DFT results

wurtzite AlAs, +3% biaxial strain in (0001), no Poisson relaxation / GFN1-xTB (tight binding) / elastic strain energy: 17.84 meV per atom / mean in-plane normal stress in the tension-positive convention: 4.059 GPa
TiSi6C7 in R3m / GFN1-xTB (tight binding) / hole eff. mass (directional harmonic avg.): 1.398 m_e